1. amorphous Ga-Zn-O with Ga:Zn = 1:1, Ga atom (with a share of the trapped electrons; neighbours O at 1.82, 1.92 and 1.96 Å; nearest metal Zn at 2.43 Å; 1.38 Å from the defect) at an O vacancy (charge 0; the missing O was bonded to 2 Ga and 1 Zn; nearest metals Ga at 1.4 Å, Zn at 1.8 Å, Ga at 2.1 Å, Ga at 3.3 Å and Zn at 3.3 Å): LAK on r2SCAN geometries (remark: such values missed their lab check; a learned potential made the glass) ⁷¹Ga quadrupole coupling constant (C_Q) -23.7 MHz, ηQ 0.50
2. dicobalt hexacarbonyl tert-butylacetylene adsorbed on Ir(111), with a quarter layer of O in fcc hollows (2×2), coverage 0.98 per nm², reacted: split into Co2C10H10O4 (on Ir), CO (on Ir and O) and CO2 (with O from the surface, unbound), 3 Co-C bonds opened and 1 Co-C bond formed: vdW-DF2 (remark: not checked against measurements; other products may be lower) ΔE_ads, reactive, from the gas phase (exothermic < 0) -2.42 eV
3. otherwise H-covered Si(001)-2×1 with unrebonded SB steps, reaction SiH3Cl(g) → SiH3* + Cl* (dissociative adsorption) at two neighbouring atoms of a step's edge (bare Si and bare Si), 4.73 nm² cell: r2SCAN+rVV10 ZPE contribution to the surface reaction barrier Ea, referenced to the adsorbed reactant -0.02 eV, ΔE_ZPE of the TS with respect to the separated reactants 0.01 eV, ΔZPE_ads before reaction 0.03 eV, change in zero-point energy from the separated reactants to the product 0.03 eV
4. Mo(110) with one threefold-site O atom per two top-layer Mo atoms (2×1 periodicity), N atom (in C6H16NSi; bonded to 2 C and Si) of reacted SiH3(NiPr2) (split into C6H16NSi (on O) and H (on Mo)), coverage 0.89 × 10¹⁴ cm⁻²: PBEsol ΔSCF on r2SCAN+rVV10 geometries (remark: its lab check passed, but had no case like this; other products may be lower; the hole is probably overscreened in this small cell) N 1s BE (vs. EF, one-point calibration to experiment) 398.47 eV
5. unsupported (001) nanosheet of 3 cation layers taken from the Pbcn polymorph of TiO₂ (isostructural with α-PbO₂), clean slab, indexed to a 4.5 × 5.5 × 4.9 Å bulk cell: r2SCAN+rVV10 (remark: not checked against measurements) effective coordination number (ECN) in cation layer 1 from the surface, top and bottom averaged 4.4, effective coordination number (ECN) in cation layer 2 from the surface, top and bottom averaged 5.8
6. TiP-type ZrAs [P6₃/mmc], cell and coordinates from the r²SCAN meta-GGA: LAK + Boltzmann transport with a constant mean free path (remark: not checked against measurements) Δρ⊥/ρ0 (orbital, averaged over three axes, Bλ = 100 T·nm) 4.0 %, Δρ⊥/ρ0 (orbital, averaged over three axes, Bλ = 1000 T·nm) 98 %, three-axis-averaged longitudinal orbital magnetoresistance at Bλ = 100 T·nm 2.1 %, three-axis-averaged longitudinal orbital magnetoresistance at Bλ = 1000 T·nm 33 %
7. anatase TiO₂:In,Ta (2 In and 2 Ta at Ti sites, 8-formula-unit cell), lowest-energy arrangement identified, zero stress, space group P1̄: r2SCAN+rVV10 (remark: not checked against measurements) average Ti bond length 1.957 Å, Ti-site ECoN 5.8, average In bond length 2.118 Å, In-site ECoN 5.9, average Ta bond length 1.968 Å, Ta-site ECoN 5.7
8. gas-phase reaction Al(CH3)3 + cyclo[NHSiH2NHSiH2] → Al(NHSiH2NHSiH2CH3)(CH3)2, second reactant: a molecular model of a silazane ring of two Si; surface modeled: silicon nitride: r2SCAN-D4//ωB97X-D3(BJ) (remark: not checked against measurements; the new group bends back onto the metal, which a surface may not allow; a structure keeps a stray imaginary mode) enthalpy change of the reaction at 298 K -169.4 kJ/mol
9. In₂O₃ in the amorphous state, O atom (neighbours In at 2.11 Å (which has 6 O), In at 2.11 Å (6 O), In at 2.16 Å (6 O), In at 2.35 Å (6 O)), pristine structure from quench run 4, 1 eV line broadening, absolute energy scale set by the measured peak of ZnO: LAK with a full core hole on r2SCAN geometries (remark: such values missed their lab check; a learned potential made the glass) oxygen K-edge photoabsorption onset (defined by σ reaching 0.25 Mb) 531.88 eV, spectral centroid Ec of the oxygen K-edge absorption in the range 528 to 548 eV 537.92 eV, photon energy of the 1st of 2 absorption maxima at the oxygen K edge 533.6 eV, O K-edge NEXAFS peak energy (2nd peak out of 2) 538.4 eV
10. gas-phase dissociative ionization e⁻ + ZrF4(NHMe2) → ZrF3(NHMe2) + F⁺ + 2 e⁻: PBE0-D3(BJ)//ωB97X-D3(BJ) (remark: not checked against measurements) Eth (thermochemical, 0 K) 24.03 eV
11. Zr₄Al₃ [P6/mmm], native Zr interstitial, most favourable hollow-site position identified, excluding dumbbell configurations: r2SCAN + dilute-defect thermodynamics with r2SCAN vibrations (remark: not checked against measurements; uses lower magnetic states in which it wasn't relaxed) log₁₀ of the thermal-equilibrium defect concentration per lattice site at 400 °C at exact stoichiometry -35.4, log10 of the equilibrium defect site fraction (per lattice site) at 400 °C, 0.2 at.% Al excess -38.9, log10 of the equilibrium defect site fraction (per lattice site) at 400 °C, 0.2 at.% Zr excess -31.9
12. gaseous SnHEt, name: ethylhydridotin: ωB97M-V//ωB97X-D3(BJ) Sn 5p weight in the excess-electron MO of the relaxed anion 98 %, rms radius of the anion orbital holding the extra electron after geometry relaxation 2.2 Å
13. bare Mo(110) versus amorphous Si3N4 with 4.3 NH2 and 4.3 NH per nm², initial uptake of MoCl5 after the inhibitor imidazole (100 Pa; a layer with a one-molecule gap in each cell wherever it stays), precursor at 10 Pa: transition-state theory on rev-vdW-DF2//r2SCAN+rVV10 (no better than guessing on published processes) (remark: this method missed its lab check on sticking probabilities; first steps on ideal surfaces, not a film's selectivity; one patch of a glass that a learned potential made; the slab has a lower form; this approach missed its lab check on selectivity; uptake on Mo(110) may be too high; uptake on Si3N4 is rough) log10 of the uptake rate ratio of Mo(110) to Si₃N₄ at 250 °C 0.0, log10 of the uptake rate ratio of Mo(110) to Si₃N₄ at 400 °C 0.5
14. A-La₂O₃, Mo on the La site: r2SCAN with HSE06 band edges (remark: such peaks were too low in GaN) luminescence peak if a centre of charge +3 captures an electron radiatively 1.66 eV
15. amorphous oxide with a metal composition of In:Ga:Zn = 4:1:1, In atom (bonded to 5 O; 3.91 Å from the defect) at an O vacancy holding one H (charge +1; as H on metal; the missing O was bonded to 3 In and 1 Ga; nearest metals In at 2.2 Å, In at 2.2 Å, In at 2.3 Å, Ga at 2.4 Å and In at 3.1 Å): HSE06 on r2SCAN geometries (remark: such values missed their lab check, which had only other elements; a learned potential made the glass) ¹¹⁵In NMR quadrupolar coupling parameter C_Q -88 MHz
16. monoclinic P21/c phase of ZrO₂ with 12.5% of its cations replaced by Si plane by plane in adjacent cation planes normal to a of the polar phase, variable-cell relaxation to zero stress, Zr₂₈Si₄O₆₄ supercell: r2SCAN+rVV10 (remark: not checked against measurements) shortest axis of the pseudocubic unit cell 5.095 Å, median of the three pseudocubic lattice parameters 5.147 Å, longest pseudocubic lattice parameter 5.314 Å
17. diffusion of the Co vacancy along the coincidence interface of B20 CoSi(001) with bcc Ta(110), domain matching at 6:15 surface unit cells, 1° twist, Ta carrying strains of 2.7% and -3.2%: RPBE (remark: the same calculation in r2SCAN missed its lab check; an idealized interface; not relaxed in its magnetic state; the interface was relaxed in a higher electronic state) E_seg relative to the same defect in bulk CoSi (negative = bound) -0.68 eV
18. β-Si3N4 [P63/m], vacancy of N next to interstitial H, charge -1, spin 1/2, on the N site with 3 Si at a mean 1.74 Å, about C1 symmetry, nucleus: Si with 4 N at 1.71 to 1.74 Å, 5.48 Å from the atom with the most spin: r2SCAN on HSE06 geometries (remark: this charge is never the stable one; the isotropic part lacks core polarization) A_iso(²⁹Si) -38.7 MHz, axial component b of the ²⁹Si hyperfine tensor (A∥ = a + 2b) -2.15 MHz
19. amorphous In-Zn oxide (In:Zn = 2:1), In atom (neighbours O at 2.12, 2.15, 2.16, 2.17 and 2.19 Å; nearest metal Zn at 3.05 Å; 4.79 Å from the defect) at an O vacancy (charge +1; the missing O was bonded to 2 In and 1 Zn; nearest metals Zn at 2.0 Å, In at 2.0 Å, In at 2.0 Å, In at 3.6 Å and Zn at 3.6 Å): LAK on r2SCAN geometries (remark: a learned potential made the glass; the structure isn't a minimum in HSE06; it may ionize in a larger cell; this form is never the stable one in HSE06) integrated s spin density within the atom's PAW sphere 0.002 electrons, p-orbital spin population in the atom's PAW sphere 0.000 electrons, nd↑ − nd↓ in the atom's PAW sphere 0.000 electrons
20. aqueous-phase [Sc(C₂O₄)(H₂O)₅]+, capped trigonal prismatic, singlet, ligand bound by 2 carboxyl O; ligand, in any protonation state: oxalate: B3LYP-D4/C-PCM with no outer waters Sc–O_carboxyl bond distance 2.113 Å, shortest bond distance between scandium and an aqua ligand 2.176 Å, longest Sc–O(H2O) bond 2.271 Å
21. gas-phase reaction MoO2Br2 + cyclo[OSiH2OSiH2] → MoO2(OSiH2OSiH2Br)Br, second reactant: a molecular model of a siloxane ring of two Si; surface modeled: silica: ωB97X-D3(BJ) separation in the product of the molybdenum and bromine atoms whose bond was cleaved 3.62 Å, MBO(Mo···Br) for the cleaved bond in the product 0.09, product Mo-O bond length (bond formed by the reaction) 1.85 Å, Mayer bond order between the newly bonded Mo and O atoms in the product 0.85, product Si-Br bond length (bond formed by the reaction) 2.22 Å, Mayer bond order between the newly bonded Si and Br atoms in the product 1.09
22. calcium- and hafnium-codoped wurtzite Al₀.₇₅Sc₀.₂₅N, with 8.33% and 8.33% of cation sites occupied, respectively, σ = 0, single SQS configuration, Al₂₈Sc₁₂Hf₄Ca₄N₄₈: HSE06 (remark: the same calculation in r2SCAN+rVV10 missed its lab check) high-frequency dielectric constant perpendicular to the c axis 4.86, electronic contribution-only relative permittivity ε∞,33, 3 ∥ c 5.10
23. α-Al₂O₃, Hf on the Al site, uncharged, spin moment 1 μB per defect, 1e20 defects per cm³: r2SCAN + T-matrix and Boltzmann transport (remark: this method missed its lab check; leaves out scattering by the defect's spin or reorientation; may not be converged in the phonon mesh) in-plane (⊥ c) lattice thermal conductivity at 300 K 26.4 W/(m·K), lattice thermal conductivity along the c axis at 300 K 27.9 W/(m·K)
24. H-covered 2×2 InP(001) surface, reaction In(CH3)3(g) + H* → In(CH3)2* + CH4(g) (exchange with a surface group; the molecule's C atom bonds to the surface group's H atom, and the rest of the molecule stays on the surface) at a surface P atom, 1.39 nm² periodic cell with one H atom on every dimer: ωB97M-V//r2SCAN+rVV10 (remark: not checked against measurements) precursor-state adsorption energy before reaction (negative = bound) -1.03 eV, reaction energy with both reactants and products at infinite separation -1.59 eV, reaction energy to the adsorbed product state, referenced to the separated reactants, before desorption -1.20 eV
25. loss of one H atom from adsorbed CH₃OH to the Ru(101̄5) surface, leaving CH₂OH* and H*: RPBE//rev-vdW-DF2 forward barrier Ea,fwd, referenced to the adsorbed reactant 0.63 eV, Ea,app (from the gas-phase reactant) 0.23 eV
26. rock salt GaN with Yb on 33.3% of the cation sites, stress-free, one quasi-random Ga32Yb16N48 cell: LDA (remark: the same calculation in r2SCAN+rVV10 missed its lab check) ΔE vs. wurtzite (B4) 377.8 meV per formula unit
27. α-AlF₃(112̄0), reaction Al(CH3)* + F* + Al(CH3)3(g) → Al(CH3)2* + AlF(CH3)2(g) at a top Al atom (originally bonded to 5 F), surface unit cell of 1.39 nm²: ωB97M-V//r2SCAN+rVV10 (remark: not checked against measurements; a state may be metastable) ligand uptake energy (negative = exothermic) 1.24 eV
28. gas-phase dissociative electron attachment e⁻ + Pt(acac)2 → Pt(acac)⁻ + acac, acac: acetylacetonato: PBE0-D3(BJ)//ωB97X-D3(BJ) (remark: not checked against measurements) Eth (thermochemical, 0 K) 3.69 eV
29. adsorbate-free Cu(111), Cl atom (bonded to 3 Cu of the surface; one of 3 alike) of reacted SnCl4 (split into Cl2Sn (on Cu) and 2 × Cl (on Cu)), coverage 1.14 × 10¹⁴ cm⁻²: r2SCAN ΔSCF on r2SCAN+rVV10 geometries (remark: its lab check passed, but had no case like this; other products may be lower) Cl 2p3/2 BE (vs. EF, one-point calibration to experiment) 198.30 eV
30. Si–O bond scission by the F⁻ ion in water for the SiH(OSiH₃)₂–OSiH₃ cluster model of hydrogen silsesquioxane (HSQ), 1 M etchant, 3 more waters treated explicitly, associative channel: LC-ωPBE-D3(BJ)/SMD//B3LYP-D4 (remark: this method missed its lab check) relative Gibbs energy of the pre-reactive complex (25 °C, separated reactants as zero) 44.1 kJ/mol, ΔG of the adduct intermediate with respect to the separate reactants at 25 °C 38.4 kJ/mol, Gibbs energy of the Si–O cleavage transition state (TS2) at 25 °C measured from the reactants at infinite separation 77.4 kJ/mol, Gibbs free energy change from the separated reactants to the product complex at 25 °C 45.3 kJ/mol
31. nitrided SiO2 on Si(110), Si atom (bonded to 4 O at 1.61 to 1.63 Å; 1.4 Å into the amorphous SiO2 from the interface) in a stack: PBEsol ΔSCF on HSE06 geometries (remark: atoms' shifts narrowly missed their lab check; one small model of the interface; the frozen core made Si's shifts 12% too large in test molecules; includes this model's interface dipole) Si 2p chemical shift from the average binding energy in the bulk-like region of the elemental Si 3.44 eV, initial-state Si 2p CLS (vs. Si interior average) 1.64 eV, final-state contribution to the Si 2p core-level shift relative to the mean line inside the silicon 1.80 eV
32. amorphous In-Zn-O with In:Zn = 1:1, O atom (bonded to 1 In and 3 Zn; 2.73 Å from the defect) at an O vacancy (charge +2; the missing O was bonded to 1 In and 3 Zn; nearest metals Zn at 1.9 Å, In at 2.1 Å, Zn at 2.2 Å, Zn at 3.1 Å and Zn at 3.2 Å): HSE06 on r2SCAN geometries (remark: such values missed their lab check; a learned potential made the glass) NQCC C_Q for ¹⁷O 2.85 MHz